DFT results

BaCuBiAs [I4/mmm]; r2SCAN; magnetic moment per atom 0.00 μB/atom